Ge dangling bond (backed by two Si and one Ge) with added OH near the interface of SiO2 on relaxed Si0.75Ge0.25(001), 0.9 Å into the Si0.75Ge0.25 from interface 1 by TASK (remark: one site in one model; one charge is only metastable; a lower structure may be missing; the passivant also bonds to other atoms; its rebonding leaves an atom further out short of a bond; the same calculation in HSE06 missed its lab check) -> defect transition level (+2/+1) above E_V of Si0.75Ge0.25 -0.38 eV, defect transition level (+2/0) above E_V of Si0.75Ge0.25 -0.65 eV, defect transition level (+1/0) above E_V of Si0.75Ge0.25 -0.91 eV